First-principles data

crystal	space group	system	functional	remark	result	observed
Nb3Ta2P5	Immm	-	MACE-MPA-0 (machine-learned potential)	without LO-TO splitting	ω_max(Γ) 406 cm⁻¹	-
C	Fd-3m	+2% biaxial strain in the (001) plane, other dimensions held	HSE06@PBE	-	calculated direct gap Eg,dir 6.454 eV	unstrained C (diamond, Fd-3m): smallest direct gap 7.02 eV (single crystal, 295 K, reflectance)
defect chalcopyrite Ga2CdTe4	I-4	uniaxial [001] strain of +1.5%	HSE06@PBE	-	calculated direct gap Eg,dir 1.633 eV	-
RhW	P-6m2	-	GGA-PBEsol	doubtful	C33 574.6 GPa	-